Computed values

| Crystal | Space group | Case | Functional | Remark | Result |
|---|---|---|---|---|---|
| hydrogenation of the surface acac ligand to Hacac* by H2O*, leaving OH*, on Ir(100) | - | Hacac: acetylacetone (enol), acac: acetylacetonate | rev-vdW-DF2 | not checked against measurements | ΔrE for separately adsorbed species -0.32 eV |
| the reaction CH3CH2OH* → CH3CHOH* + H* on Ru(0001) precovered with 9.8 CO per nm² | - | 1.02 nm² cell | harmonic transition-state theory on rev-vdW-DF2 | this method missed its lab check on clean surfaces' barriers; the barrier may be too high, as the path starts above the reactants' lowest state; any barrier to entering the layer is left out | decadic logarithm of the reactive sticking coefficient at 300 °C in the absence of blocking by the layer -6.4 |
| silanol-terminated SiO2(101) in the α-cristobalite structure, αOH = 4.9 OH/nm² (single silanols only) | - | reaction O-Mn(C5H5)* + H2 → O-MnH* + CpH (co-reactant's ligand exchange; following O-H* + MnCp2 → O-Mn(C5H5)* + CpH; the grafted Mn is bonded to one O and one OH of the surface), 1.63 nm² cell | HSE06-D3(BJ)//r²SCAN+rVV10 | not checked against measurements; a second program differs on some of this step's energies; the reference surface isn't in its lowest form; the reference surface relaxed to a lower form | reaction energy ΔE, separated reactants → separated products 1.12 eV; energy of the adsorbed products relative to the separated reactants, before desorption 0.41 eV; E_des (product) 0.70 eV |
| the reaction Ta(N(CH3)2)5(NH2)* → Ta(HN(CH3)2)(N(CH3)2)4(NH)* on N-terminated ε-TaN(10-11) | - | - | harmonic transition-state theory on optB88-vdW//rev-vdW-DF2 | the same calculation in rev-vdW-DF2 missed its lab check on barriers; only an estimate, as no saddle converged; further bonds break past the saddle | 200 °C forward rate constant, log10(k/s⁻¹) -2.1; 300 °C forward rate constant, log10(k/s⁻¹) 0.4; 400 °C forward rate constant, log10(k/s⁻¹) 2.1; log10 of the reverse rate coefficient in s⁻¹ at 300 °C -2.0 |
| the reaction H2O* → OH* + H* on Rh(211) precovered with 2.8 CH2CHCH2 per nm² | - | 1.07 nm² cell | RPBE//rev-vdW-DF2 | - | intrinsic activation energy of the surface step, from the adsorbed reactant 0.78 eV; Ea of the reverse step, with the products adsorbed apart as the reference 0.80 eV; change in apparent activation energy relative to the clean surface, both measured from the gas phase 0.24 eV |
| reaction of BCl2I with HI to form BClI2 and HCl in the gas phase | - | - | r²SCAN-D4//ωB97X-D3(BJ) | the same calculation in ωB97M-V missed its lab check on activation energies | singlet TS enthalpy relative to isolated reactants (T = 298 K) 85.1 kJ mol⁻¹ |
| β-Si3N4(0001) with 6.0 OH and 6.0 NH per nm² | - | band of the Si-O stretch of OH bonded to Si (the higher in wavenumber of 2 such; one mode per cell), 1.5 nm² cell | DFT (PBEsol) | not checked against measurements | infrared band strength per cell for out-of-plane polarisation 260 km/mol |
| amorphous HfO2 with 6.7 F atoms/nm² | - | Cl atom (bonded to B, and to Hf of the surface; Cl-B 1.87 Å, Cl-surface Hf 3.00 Å) of intact adsorbed BCl3, coverage 0.84 per nm² | r²SCAN ΔSCF on r²SCAN+rVV10 geometries | not checked against measurements; one small patch, and a learned potential made the glass; the surface is metastable, as it has a lower form | Cl 2p3/2 XPS chemical shift referenced to the Cl atom bonded to B in the free BCl3 molecule -2.07 eV; Cl 2p3/2 BE shift, initial-state part (reference: Cl bonded to B in gas-phase BCl3) -0.53 eV; final-state contribution to the Cl 2p3/2 core-level shift relative to Cl bonded to B in gas-phase BCl3 -1.54 eV |
| Si-terminated Mo3Si(110) with 17.7 H per nm² preadsorbed plus a further adsorbed H atom | - | 1.35 nm² cell | rev-vdW-DF2 | the layer rearranges into a higher form than its reference, and a lower one may exist; an adsorbed state may be short-lived; the search may have missed a lower arrangement of the layer | Bader charge on the adsorbate (net) -0.60 e; work function shift upon adsorption 0.02 eV; highest harmonic vibrational frequency of the adsorbate 2091 cm-1 |
| monoclinic ZrO2 | - | Si-vacancy pair (Si_Zr–V_O), charge +1, spin 1/2, on the O site with 3 Zr at a mean 2.09 Å, about C1 symmetry, nucleus: Zr with 6 O at 2.03 to 2.29 Å, with the most spin | hybrid DFT (HSE06) | hardly checked against measurements for such a metal; this charge is never the stable one; much of the isotropic part may be the PAW potential's error; the isotropic part is numerically unsure by about 3 MHz; the orbital term is left out, and may be large; the isotropic part lacks core polarization | isotropic hyperfine parameter a for zirconium-91 -119 MHz |
| SiC | F-43m, no. 216 | in shear on (001) along [100], other stresses relaxed | HSE06 on r²SCAN geometries | on a coarse k-mesh that may miss the band edges | Eg at the highest stress reached with r2SCAN 0.00 eV |
| gaseous MoF5(NiPr2) | - | name: (diisopropylamido)pentafluoromolybdenum | G0W0@ωB97X-D3(BJ)//ωB97X-D3(BJ) | not checked against measurements | ionization energy of occupied level 1, counted from the highest, degenerate levels grouped 10.3 eV; ionization energy of occupied level 2, counted from the highest, degenerate levels grouped 12.0 eV; ionization energy of occupied level 3, counted from the highest, degenerate levels grouped 12.9 eV; ionization energy of occupied level 4, counted from the highest, degenerate levels grouped 13.5 eV; ionization energy of occupied level 5, counted from the highest, degenerate levels grouped 13.5 eV; ionization energy of occupied level 6, counted from the highest, degenerate levels grouped 13.5 eV |
| sinoite (Si2N2O) | - | B-O pair (B_Si–O_N), charge -1, spin 1/2, about C1 symmetry, nucleus: N with 1 B at 1.54 Å and 2 Si at 1.69 to 1.71 Å, 1.54 Å from the atom with the most spin | hybrid DFT (HSE06) | this charge is never the stable one | PAW-sphere p spin population of the atom 0.020 electrons |
| H atom migration along the coincidence-matched Al(111)/TiN(111) heterointerface with Ti-terminated TiN | - | matched at 13:12 surface cells, rotated by 16.1°, TiN strained by -1.7% and -1.7% | DFT (PBEsol) | the same calculation in r2SCAN missed its lab check; an idealized interface | E(substitutional H) − E(most stable H state there) 0.69 eV; energy difference between interstitial H and the most stable state of H there 0.00 eV |
| Pd2Si | P-62m | Ru on Pd's site, the lowest of the inequivalent sites, rich limits set by the pure elements or spontaneous vacancies, ignoring other compounds | DFT (r2SCAN) | not checked against measurements | solution energy of Ru under Pd-rich conditions, relative to bulk Ru 0.78 eV; solution energy of Ru under Si-rich conditions, relative to bulk Ru -0.26 eV |
| As_Ga near the Al2O3/In0.5Ga0.5As(110) interface | - | 0.9 Å into the In0.5Ga0.5As from interface 2, the lower (110) face of In0.5Ga0.5As against Al2O3, at a site bonded to 3 As + 1 O, Fermi level at the VBM of In0.5Ga0.5As, against grey As and α-Ga | hybrid DFT (HSE06) | one site in one model; a hybrid's energy for a metal is a doubtful reference; not checked against measurements | formation energy, charge state 0 1.17 eV |